Compound & Space group & System & Theory & Remark & Result \\
\hline
ZnTe & F-43m & B on Zn's site, charge +1, no free-carrier scattering & HSE06 (partly with r2SCAN force constants) + T-matrix and Boltzmann transport & the same calculation in r2SCAN missed its lab check on dopants that give free carriers; the defect's scattering is probably a little low & defect concentration at which κ$_{latt}$(300 K) is 10% below its defect-free value 3.2e+19 cm⁻³; defect concentration at which κ$_{latt}$(300 K) is 50% below its defect-free value 4.6e+20 cm⁻³ \\
4H-SiC & - & complex of a C-on-Si antisite defect and Si-site Sc, 4H polytype, charge 0, spin 1/2, on the hexagonal site of Si and the quasi-cubic site of Si, about Cs symmetry, nucleus: Si with 4 C at 1.87 to 1.89 Å, 1.87 Å from the atom with the most spin & r2SCAN on HSE06 geometries & the isotropic part lacks core polarization & isotropic hyperfine constant a(²⁹Si) 29.7 MHz; b(²⁹Si) (A∥ = a + 2b) 0.58 MHz \\
monoclinic ZrO$_2$ & - & complex of O-site Cl and Zr-site Ga, charge -1, spin 1/2, on the O site with 3 Zr at a mean 2.09 Å, about C1 symmetry, nucleus: Zr with 7 O at 2.07 to 2.27 Å, 3.18 Å from the atom with the most spin & PBEsol on HSE06 geometries & hardly checked against measurements for such a metal; this charge is never the stable one; the orbital term is left out, and may be large; the isotropic part lacks core polarization & ⁹¹Zr dipolar hyperfine term T (A∥ = a$_{iso}$ + 2T) -6.48 MHz \\
gaseous ZnF(OH) & - & name: fluoro(hydroxo)zinc & G0W0@ωB97X-D3(BJ)//ωB97X-D3(BJ) & not checked against measurements & binding energy of occupied level 8, counted from the highest, with levels of like energy grouped 30.5 eV; binding energy of occupied level 9, counted from the highest, with levels of like energy grouped 35.0 eV \\
the reaction Al(CH3)3* → Al(CH3)2* + CH3* on Al-terminated RuAl(100) precovered with 13.0 F per nm² & - & 1.07 nm² cell & harmonic transition-state theory on optB88-vdW//rev-vdW-DF2 & the same calculation in rev-vdW-DF2 missed its lab check on clean surfaces' barriers; the surface itself rearranges; the layer rearranges into a higher form than its reference, and a lower one may exist; an earlier saddle may be higher & log10 of the forward rate coefficient in s⁻¹ at 200 °C 10.0; log10 of the forward rate coefficient in s⁻¹ at 300 °C 10.4; log10 of the forward rate coefficient in s⁻¹ at 400 °C 10.6; log10 of the reverse rate constant in s⁻¹ at 300 °C, per site at unit coverages 3.4 \\
hydroxyl-terminated monoclinic HfO$_2$($\bar{1}$11) with 2.3 terminal and 2.3 bridged OH per nm² & - & band of the Hf-O stretch of OH bonded to Hf (one mode per cell) at the reacting site before the step O-H* + TaCl5 → O-TaCl4* + HCl, in-plane cell area of 1.3 nm² & DFT-PBEsol & - & avg. bond length (stretching bonds) 2.049 Å \\
reaction HI* + O* → OH* + I* on Co/Si-terminated CoSi$_2$(110) & - & - & harmonic transition-state theory on RPBE//rev-vdW-DF2 & - & log10 of the reverse rate constant in s⁻¹ at 300 °C, per site at unit coverages 8.4 \\
InP & - & In-site Tc, total spin moment of 2 μB in the +2 charge state and 1 μB in the +1 charge state & DD-r2SCAN + one-dimensional multiphonon theory with HSE06 coupling & other routes probably dominate; such values missed their lab check badly, and real capture can be far faster & σ$_p$ (direct multiphonon, 300 K, q = +1) 2.2e-19 cm² \\
6-atom iron nucleus on the clean AlN(10$\bar{1}$0) surface & - & unreacted adsorbed state & rev-vdW-DF2 & the same calculation in r2SCAN+rVV10 missed its lab check; a larger cell may hold a lower, longer shape; the flat form isn't level & energy of the heaped or upright form relative to the flat-lying form 0.11 eV \\
SiO$_2$/Al$_{0.25}$Ga$_{0.75}$N stack with interfaces on the polar Al$_{0.25}$Ga$_{0.75}$N faces & - & Al atom (bonded to 4 N at 1.89 to 1.92 Å; 5.6 Å from the defect's centre; 3.9 Å into the Al0.25Ga0.75N from the interface at the N face (000-1) of Al0.25Ga0.75N) at interstitial H (charge +1; 5.1 Å into the Al0.25Ga0.75N from the interface at the N face (000-1) of Al0.25Ga0.75N) in a stack & HSE06 ΔSCF & atoms' shifts narrowly missed their lab check; one small model of the interface; the frozen core made Al's shifts 12% off in test molecules; not converged with the cell's size & Al 2p CLS vs. the mean BE in the defect-free Al$_{0.25}$Ga$_{0.75}$N interior 0.16 eV \\
amorphous Ta$_2$O$_5$ surface with OH at an areal density of 4.7 nm⁻² & - & N atom (in C4H12N2Ti; bonded to 2 C and Ti; one of 2 alike) of the adsorbed product of the step O-H* + O-Ti(NMe2)3* → (O)2Ti(NMe2)2* + HNMe2 (earlier: Ti(NMe2)4 binds at O-H and loses NMe2 as HNMe2), adsorbate coverage of 0.79 per nm² & PBEsol ΔSCF on r2SCAN+rVV10 geometries & not checked against measurements; one small patch, and a learned potential made the glass; the surface is metastable, as it has a lower form; the product may have lower forms & N 1s CLS vs. N bonded to 2 C and Ti in gaseous tetrakis(dimethylamido)titanium(IV) -0.52 eV \\
hydrogen-terminated diamond(111), one H atom per top C & - & etch step (*C)3CH + Cl(g) → (*C)3C• + HCl(g) (Cl• taking H), surface area of 0.88 nm² per cell & HSE06-D3(BJ)//r2SCAN+rVV10 & not checked against measurements; without the halogen atom's spin-orbit coupling & ΔE$_{rxn}$ (separated reactants → separated products) -0.10 eV \\
low-density amorphous structure of InGaZnO$_4$ at 5.53 grams per cubic centimetre & - & O atom (bonded to 1 In and 3 Zn; 2.79 Å from the defect) at an O vacancy with one H 4.3 Å away (charge +1; as H on metal; the missing O was bonded to 3 Ga and 1 Zn; the metals nearest to the vacant site are Ga at 2.1 Å, Zn at 2.2 Å, Ga at 2.4 Å, Ga at 2.5 Å and Ga at 3.1 Å) & HSE06 on r2SCAN geometries & such values missed their lab check; a learned potential made the glass; the structure isn't a minimum in HSE06 & ¹⁷O C_Q -2.23 MHz \\
pristine Rh(111) & - & Cl atom (bonded to Ta, and to Rh of the surface; one of 2 alike) of intact adsorbed TaCl5, adsorbate coverage of 1.01 per nm² & PBEsol ΔSCF on r2SCAN+rVV10 geometries & not checked against measurements & ΔE$_B$(Cl 2p3/2) + Φ(adsorbate-free surface), relative to the average over 5 Cl bonded to Ta in gaseous TaCl$_5$ -1.85 eV \\
non-crystalline SiO$_2$ having 1.4 free OH groups per nm² of surface & - & one impact of a neutral 50 eV Ar atom, impact at θ$_i$ = 30°, aimed 1.65 Å off O lying 0.6 Å below the top and 1.90 Å off Si lying 1.2 Å below the top, slab held at 0 K, depths counted downward from the highest host atom, negative above it & r2SCAN molecular dynamics & one trajectory, not a mean; a learned potential made the glass & E$_k$(projectile) at t = 26.7 fs 43.92 eV; E$_k$(projectile) at t = 31.2 fs 44.03 eV; E$_k$(projectile) at t = 53.6 fs 34.54 eV; E$_k$(projectile) at t = 60.5 fs 15.51 eV; E$_k$(projectile) at t = 96.5 fs 1.05 eV; E$_k$(projectile) at t = 240.5 fs 1.73 eV \\
a-InGaZnO (In:Ga:Zn = 2:3:1) & - & O atom (bonded to 3 In and 1 Zn; 3.19 Å from the defect) at an O vacancy (charge 0; the missing O was bonded to 2 In and 2 Ga; nearest metals Ga at 1.7 Å, In at 1.9 Å, Ga at 2.6 Å, In at 2.7 Å and Ga at 3.6 Å) & LAK on r2SCAN geometries & such values missed their lab check; a learned potential made the glass & ¹⁷O C_Q -2.33 MHz \\
one Nb atom on free-standing monolayer 1H-WS2 with two neighbouring S vacancies in the upper face & - & - & r2SCAN+rVV10 & this method missed its lab check & E$_b$ at the lowest-energy site, relative to the free atom (positive = bound) 5.79 eV; transition-state energy for penetration relative to the free atom -1.54 eV; E$_f$ at the lowest-energy site (μ_Nb = bulk Nb) 0.97 eV; energy at the through-sheet saddle point with respect to bulk niobium 5.22 eV; energy relative to an adatom on the pristine sheet at its deepest site -3.72 eV; relative energy of the pass-through transition state (zero: adatom on pristine sheet) 0.52 eV \\
perovskite SrTiO$_3$ with 4 Sr replaced by Nd and 4 Ti by Al in a supercell of 8 formula units & - & one SQS supercell, zero stress, Cc symmetry, a$_{pc}$ ≤ b$_{pc}$ ≤ c$_{pc}$ & PBEsol on r2SCAN+rVV10 geometries & not checked against measurements & mean Born effective charge Z*$_{aa}$ of Sr 2.63 e; mean Born charge of strontium in the b direction 2.66 e; mean Born effective charge Z*$_{cc}$ of Sr 2.66 e; mean Born effective charge Z*$_{aa}$ of Nd 3.97 e; mean Born charge of neodymium in the b direction 4.20 e; mean Born effective charge Z*$_{cc}$ of Nd 4.20 e \\
amorphous ZrO2 on amorphous Al2O3 & - & Al atom (bonded to 4 O at 1.72 to 1.77 Å; 2.0 Å from the defect's centre; 1.1 Å into the amorphous Al2O3 from the interface) at an O vacancy (charge +2; 0.5 Å into the amorphous Al2O3 from the interface) in a stack & PBEsol ΔSCF on HSE06 geometries & atoms' shifts narrowly missed their lab check; one small model of the interface; includes a wider rearrangement of the stack; the frozen core made Al's shifts 12% off in test molecules & defect-induced shift in the Al 2p binding energy of the same atom 0.28 eV; Al 2p chemical shift due to initial-state effects, relative to the same atom in the defect-free system 0.33 eV; Al 2p chemical shift due to final-state effects, relative to the same atom in the defect-free system -0.05 eV \\
H–Ge(100)(2×1) with one Ge–H bond per dimer atom & - & gain peak (mostly the antisymmetric deformation of CH3 bonded to C) in the infrared difference spectrum (after less before, reacting groups only, field normal to the surface, 20 cm-1 line width) of the step Ge-H* + Hf(NEtMe)4 → Ge-NEtMe* + HfH(NEtMe)3, in-plane cell area of 1.3 nm² & r2SCAN+rVV10 & the product may have lower forms & harmonic vibrational wavenumber ν̃ 1472 cm-1 \\
the reaction SiHF* → SiF* + H* on Ir(100) & - & - & harmonic transition-state theory on RPBE//rev-vdW-DF2 & the saddle is mainly another motion than the bond's breaking & log10 of the forward rate coefficient in s⁻¹ at 200 °C 12.3; log10 of the forward rate coefficient in s⁻¹ at 300 °C 12.3; log10 of the forward rate coefficient in s⁻¹ at 400 °C 12.3; log10 of the reverse rate constant in s⁻¹ at 300 °C, per site at unit coverages -1.4 \\
a parallel bilayer of Bi2SeTe2 sliding from AbCaB CaBcA to AbCaB AbCaB stacking & - & sites lettered from the bottom, anions in capitals & rev-vdW-DF2 & not checked against measurements & cell parameter a (kept at the isolated-layer value) 4.295 Å \\
cubic HfC & Fm$\bar{3}$m & Os diffusion via vacancies, substitutional on the Hf site, paired with V_Hf & PBEsol on r2SCAN geometries & not checked against measurements; a lower path may be missing; activation energies built on it missed their lab check & activation energy for migration in three dimensions 6.07 eV; maximum saddle-point energy of the dopant-moving jumps, with the lowest dopant–vacancy pair as zero 6.07 eV \\
Se at the S site of monolayer GeS in its puckered, phosphorene-type phase (free-standing) & - & - & DFT-HSE06 & the defect holds the carrier little better than the perfect sheet does; one charge is never the lowest in HSE06 (negative U); such values missed their lab check & (0/-1) defect level above the top of the valence band 2.75 eV; (0/-1) defect level below the bottom of the conduction band -0.30 eV; CTL (0/-1) w.r.t. vacuum -2.84 eV \\